First-principles data

Task: estimate the ωB97X-D3(BJ) result for gaseous LaCp2⁻ (singlet, anion of: bis(cyclopentadienyl)lanthanum) (remark: a ground state's spin is unsure).
Answer: shortest central atom–ligand distance d(La–C) 2.764 Å, center-to-ligand d_max(La–C) 2.836 Å and ∠Cp–La–Cp 125 degrees

Task: estimate the PBE0-D3(BJ) result for the gas-phase reaction B(iPr)3 → B(iPr)2 + iPr.
Answer: initial-state B-C bond length for the ligand that is lost 1.580 Å, summed Wiberg-Mayer bond order to the departing ligand 0.97, relaxed force constant of the dissociating bond 348 N/m, total Bader charge of the departing ligand in the reactant complex -0.65 e and non-ZPE-corrected dissociation energy to fragments in their unrelaxed geometries 450 kJ/mol

Task: estimate the B2GP-PLYP-D3(BJ)//ωB97X-D3(BJ) result for the gas-phase ion-pair formation e⁻ + RuH(PF3)2 → Ru(PF3)2⁺ + H⁻ + e⁻ (remark: not checked against measurements).
Answer: thermodynamic threshold energy at 0 K 9.52 eV

Task: estimate the LAK on r2SCAN geometries result for a Ga atom (bonded to 4 O; 3.53 Å from the defect) at an O vacancy (charge 0; the missing O was bonded to 2 In, 1 Ga and 1 Zn; nearest metals Ga at 2.0 Å, Zn at 2.5 Å, In at 2.6 Å, In at 2.9 Å and Zn at 3.3 Å) in low-density non-crystalline InGaZnO4 (mass density 4.75 g/cm³) (remark: such values missed their lab check; a learned potential made the glass).
Answer: C_Q(⁷¹Ga) 16.7 MHz

Task: estimate the scalar-relativistic CCSD(T) result for an isolated pair of neutral Cl and Y atoms (lowest electronic state found, head-on collision, by centre-of-mass energy) (remark: not checked against measurements; less sure, as one determinant describes the pair poorly).
Answer: closest-approach distance at 100 eV 1.059 Å

Task: estimate the r2SCAN+rVV10 result for the reaction O-H* + HfCp(NMe2)3 → O-Hf(C5H5)(NMe2)2* + HNMe2 (HfCp(NMe2)3 = (cyclopentadienyl)tris(dimethylamido)hafnium) at a full inhibitor layer of aniline (bound by aniline + OH* → C6H6N* + H2O; 4.2 per nm²) on amorphous HfO2 with 6.7 OH per nm² (1.19 nm² cell) (remark: not checked against measurements; a spectator ligand has slipped on or left its metal; a surface atom is drawn up, over an unknown barrier; one patch of a glass that a learned potential made).
Answer: reaction energy to the adsorbed products, relative to the separated reactants 0.95 eV

Task: estimate the scalar-relativistic r2SCAN result for the H + In system (two neutral atoms in free space) (energies in the center-of-mass system, collision at zero impact parameter, lowest state found) (remark: not checked against measurements).
Answer: closest-approach distance at 1000 eV 0.1993 Å and closest-approach distance at 3000 eV 0.1067 Å

Experimentally, Si (Fd-3m) has a defect level above the valence band of 0.23 eV (for Tl, acceptor).
Task: estimate the HISS result for Tl_Si in silicon (Si) (M_tot = 1 μ_B at q = 0, M_tot = 0 μ_B at q = -1) (remark: this method missed its lab check).
Answer: (0/-) charge transition level above the VBM 0.30 eV and (0/-) charge transition level below the CBM 1.12 eV

Task: estimate the HSE06 + Boltzmann transport with a constant mean free path result for La2MgCu2 [P4/mbm] (r2SCAN structure) (remark: the same calculation in r2SCAN missed its lab check).
Answer: effective carrier density derived from the magnitude of the averaged Hall coefficient at 295 K 8.53 ×10²² cm⁻³ and Hall-effect mobility at 295 K per nm of carrier mean free path 0.445 cm²/Vs

Task: estimate the HSE06 result for the (Fe_Ga–v_N) defect complex in gallium nitride (GaN) (charge +3, spin 5/2, about C3v symmetry, nucleus: Ga with 4 N at 1.91 to 2.00 Å and 1 Fe at 2.71 Å, 2.71 Å from the atom with the most spin, mean of 3 alike) (remark: the isotropic part lacks core polarization).
Answer: isotropic hyperfine parameter a(⁶⁹Ga) 1.97 MHz and Ga-69 dipolar hyperfine constant A_dip (A∥ = A_iso + 2A_dip) 0.94 MHz

Task: estimate the RPBE//rev-vdW-DF2 result for the reaction HCl* + O* → OH* + Cl* on Rh(111) (remark: no saddle, as the path falls straight to the products).
Answer: ΔE_max of the proposed path vs. separately adsorbed reactants 0.02 eV

Q: What does ωB97M-V//ωB97X-D3(BJ) give for the gas-phase dissociative ionization e⁻ + SnCl2(OtBu) → SnCl2 + OtBu⁺ (rearranged) + 2 e⁻ (remark: not checked against measurements)?
A: The thermodynamic threshold energy at 0 K is 7.24 eV.

Task: estimate the PW6B95-D3(BJ)//ωB97X-D3(BJ) result for the gas-phase reaction Si(CH3)2(N(CH3)2)2 + HOSiH2OSiH2OH → Si(CH3)2(N(CH3)2)(OSiH2OSiH2OH) + HN(CH3)2 (second reactant: a molecular model of a pair of neighbouring silanols; surface modeled: silica) (remark: not checked against measurements).
Answer: 298 K reaction enthalpy -93.5 kJ/mol

Task: estimate the PBEsol result for O occupying an interstitial site at the CsCl-type NiAl Σ5 (210)/[001] symmetric tilt grain boundary (with 1.36 solute atoms per square nanometre) (remark: not checked against measurements).
Answer: lowest segregation energy relative to the same kind of site in bulk NiAl (negative if bound) -2.08 eV

Q: What does r2SCAN+rVV10 give for a shorted capacitor of tetragonal (P4mm) KNbO3 (001) between RuO2-ended SrRuO3(001) electrodes (17 cation planes thick, ending in KO, cubic perovskite SrRuO3 strained to fit the film, abrupt single-domain model, planes counted from the interface that the polarization points away from) (remark: not checked against measurements)?
A: The DOS at the Fermi level in cation layer 7 is 2.6e-06 per eV per cation, the DOS at the Fermi level in cation layer 8 is 7.7e-06 per eV per cation, the DOS at the Fermi level in cation layer 9 is 3.4e-07 per eV per cation, the DOS at the Fermi level in cation layer 10 is 1.2e-05 per eV per cation, the DOS at the Fermi level in cation layer 11 is 1.3e-06 per eV per cation and the DOS at the Fermi level in cation layer 12 is 0.00021 per eV per cation.

Q: What does r2SCAN on HSE06 geometries give for Ti_Hf in ordered Hf0.5Zr0.5O2 [Pc] (polar orthorhombic phase, Hf and Zr in alternate (001) planes, charge -1, spin 1/2, about C1 symmetry, nucleus: O with 2 Zr at 2.11 to 2.22 Å, 1 Ti at 2.14 Å and 1 Hf at 2.23 Å, 2.14 Å from the atom with the most spin)?
A: The quadrupolar coupling constant χ of oxygen-17 is -1.55 MHz and the local spin population from Voronoi analysis is 0.004 electrons.

Q: What does a collision-limit estimate on ωB97M(2)//PBE0-D3(BJ) give for the gas-phase reaction CuCp(thf) → CuCp + THF (thf: tetrahydrofuran) (remark: not checked against measurements)?
A: The upper-limit estimate of log10(k∞ / s⁻¹) at T = 200 °C is 5.1, the upper-limit estimate of log10(k∞ / s⁻¹) at T = 300 °C is 7.4 and the upper-limit estimate of log10(k∞ / s⁻¹) at T = 400 °C is 9.0.

Q: What does r2SCAN+rVV10 give for the reaction [C2H3O2]H* + Hf(NMe2)4 → [C2H3O2]Hf(NMe2)3* + HNMe2 (Hf(NMe2)4 = tetrakis(dimethylamido)hafnium) at a full inhibitor layer of acetic acid (bound by AcOH + OH* → C2H3O2* + H2O; 3.9 per nm²) on non-crystalline Ta2O5 with 4.7 surface OH groups per square nanometer (A = 1.27 nm² per cell) (remark: not checked against measurements; one patch of a glass that a learned potential made; the slab has a lower form)?
A: The reaction energy to the adsorbed products, relative to the separated reactants is -2.85 eV and the reaction energy to the fully separated products, referenced to the separated reactants is -2.00 eV.

Task: estimate the LAK ΔSCF on r2SCAN geometries result for a Zn atom (neighbours O at 1.97, 1.98 and 2.03 Å; H at 1.68 Å; nearest metal Zn at 2.91 Å; 1.68 Å from the defect) at an O vacancy holding one H (charge +1; as H on metal; the missing O was bonded to 1 In and 3 Zn; nearest metals Zn at 2.0 Å, Zn at 2.0 Å, In at 2.4 Å, Zn at 2.4 Å and Zn at 3.2 Å) in amorphous oxide of In and Zn in the atomic ratio 1:3 (remark: not checked against measurements; a learned potential made the glass; without the cell's charged background, about 0.2 eV higher per unit of positive charge).
Answer: Zn 2p XPS binding energy shift vs. the mean over Zn atoms in the defect-free film 0.41 eV

Q: What does r2SCAN+rVV10 with PBEsol's Born charges and ε∞ give for La/Al co-doped CaTiO3 perovskite (4 La replacing Ca and 4 Al replacing Ti per 8 f.u.) (single stress-free SQS, space group P1, pseudocubic axes a ≤ b ≤ c, single-domain response at 0 K and constant strain) (remark: this method missed its lab check; the perovskite cell's tilts and polarity may come from its cation order; r2SCAN+rVV10 overestimates undoped CaTiO3's permittivity)?
A: The smallest eigenvalue of the static dielectric tensor is 37.2, the intermediate principal value of the static permittivity tensor is 46.6 and the maximum static dielectric eigenvalue ε_max is 48.6.

Task: estimate the r²SCAN result for Au2Be [I4/mmm] (remark: not checked against measurements).
Answer: square of the intraband plasma energy along the a axis 73.8 eV² and squared Drude plasma frequency (ħω_p)² along c 78.1 eV²

Q: What does LAK on r2SCAN geometries give for an O atom (bonded to 2 In and 2 Ga; 2.71 Å from the defect) at an O vacancy holding one H (charge -1; as H on metal; the missing O was bonded to 1 In and 2 Ga; nearest metals Ga at 1.9 Å, Ga at 2.0 Å, In at 2.2 Å, In at 3.1 Å and Ga at 3.2 Å) in amorphous In-Ga oxide (In:Ga = 1:1) (remark: such values missed their lab check; a learned potential made the glass; it may ionize in a larger cell; metals trap two of the electrons, and in HSE06 such forms are almost never as stable as charge +1)?
A: The electric quadrupole coupling constant C_Q of the O-17 nucleus is -1.66 MHz.

Q: What does r²SCAN give for Sb on B's site in BN [F-43m]?
A: The minimum Sb–N interatomic distance in charge state +2 is 1.86 Å, the magnitude of the Sb displacement from its lattice site for defect charge +2 is 0.01 Å, the minimum Sb–N interatomic distance in charge state +1 is 1.90 Å, the magnitude of the Sb displacement from its lattice site for defect charge +1 is 0.16 Å, the minimum Sb–N interatomic distance in charge state 0 is 1.91 Å and the magnitude of the Sb displacement from its lattice site for defect charge 0 is 0.30 Å.

Q: What does r2SCAN+rVV10 give for RuO4 adsorbed on a full inhibitor layer of 2,2,6,6-tetramethyl-3,5-heptanedione (enol) (bound by Hthd → C11H19O2* + ½ H2; 1.9 per nm²), less one molecule per cell, on clean (0001) surface of ruthenium (A = 1.57 nm² per cell) (remark: the adsorbed precursor has a lower state, perhaps behind a barrier)?
A: The minimum O(molecule)–Ru(surface) distance is 1.93 Å, the precursor Ru height relative to the top of the undisturbed layer (highest heavy atom) is -2.1 Å and the total Bader charge of the adsorbed molecule is -1.47 e.

Task: estimate the binary-encounter-Bethe (BEB) theory on Hartree-Fock orbitals with an ωB97M-V threshold result for gaseous SiHMeCl2 (name: dichloro(methyl)silane) (remark: not checked against measurements).
Answer: total EI cross section (100 eV) 11.5 Å², total EI cross section (200 eV) 8.93 Å², total EI cross section (500 eV) 5.11 Å² and total EI cross section (1000 eV) 3.06 Å²

Q: What does r2SCAN with HSE06 band edges give for Zn_Li in ferroelectric lithium niobate (Δμ_Zn = 0 eV, Δμ_Li = 0 eV, relative to the elemental phases) (remark: not checked against measurements)?
A: The defect formation energy at the valence band maximum (q = +1) is -1.66 eV and the formation energy for EF in the middle of the band gap is 0.86 eV.

Q: What does HSE06 give for the O-site F dopant in a-Ga2O3 (O site, d(Ga–O) = 1.83, 1.90, 1.93 Å in the defect-free cell) (remark: a learned potential made the glass; not checked against measurements; one site in one model)?
A: The incorporation energy of ½F2 into the O vacancy (initial charge 0, final charge +1, Fermi energy at the CBM, negative if exothermic) is -3.58 eV and the incorporation energy of ½F2 into the O vacancy (initial charge +2, final charge +1, Fermi energy at the CBM, negative if exothermic) is -5.60 eV.

Q: What does RPBE + defect scattering theory give for off-center Cl on the Nb site in niobium disilicide (NbSi2) [P6222] (remark: not checked against measurements)?
A: The isotropic average of the dilute-limit defect resistivity per at.% is 69.8 μΩ cm per at.%.

Q: What does r2SCAN ΔSCF give for Nb on Sn's site next to Zn on Sn's site in rutile SnO2 [P42/mnm] (charge -1, atom: O with 1 Nb at 1.87 Å, 1 Sn at 2.05 Å and 1 Zn at 2.32 Å, 1.9 Å from the defect) (remark: such values missed their lab check)?
A: The O 1s XPS chemical shift relative to the defect-free host is -0.52 eV, the O 1s BE shift due to initial-state effects, relative to the perfect lattice is -0.22 eV and the final-state contribution to the O 1s core-level shift relative to the perfect crystal is -0.30 eV.

Task: estimate the r2SCAN+rVV10 result for the reaction B-N + HF → B-F + H-N of one molecule with one B-N bond in amorphous Si28B24N54C8H10 cell representing SiBCN with 8 at.% H (at one 1.45 Å bond picked for a low transition state and for a low product, with the attacked B bonded to 3 N, and the leaving N to 1 H and 2 B at angles of 104° and 118° to the bond, at the transition state) (remark: the glass is a bond-switching model; the highest of 2 saddles; the attacked bond doesn't fully break).
Answer: partial-Hessian imaginary frequency (remaining host atoms fixed) 77 cm⁻¹, r(B_attacked–N_leaving) 1.47 Å, B···F separation of the attacked centre and the guest molecule's F 2.57 Å, distance between the F of the molecule and the transferred H 1.01 Å and d(N_leaving–H_transferred) 1.55 Å

Task: estimate the r²SCAN result for an O atom (bonded to 2 In and 1 Ga; 2.86 Å from the defect) at interstitial H (charge -1; as H on metal; nearest metals In at 1.8 Å, In at 2.1 Å, Ga at 2.9 Å, In at 3.6 Å and In at 3.7 Å) in amorphous In-Ga-Zn oxide (In:Ga:Zn = 10:1:1) (remark: not checked against measurements; a learned potential made the glass; usually not the lowest form at this charge; without the cell's charged background, about 0.2 eV higher per unit of positive charge; with the core hole its sign may differ).
Answer: initial-state chemical shift of the O 1s binding energy from its mean in the defect-free film -0.38 eV and change in the atom's initial-state O 1s binding energy on introducing the defect -0.16 eV

Task: estimate the r²SCAN result for an interstitial N2 molecule in amorphous In-Ga-Zn oxide (In:Ga:Zn = 4:1:1) (cavity-adjacent position occupied in the 0 charge state by molecular N2, both N atoms uncoordinated by metal, εF at the CBM, chemical potential taken from N2 gas) (remark: a learned potential made the glass; not checked against measurements; without dispersion; one site in one model).
Answer: E_f (q = 0) 1.38 eV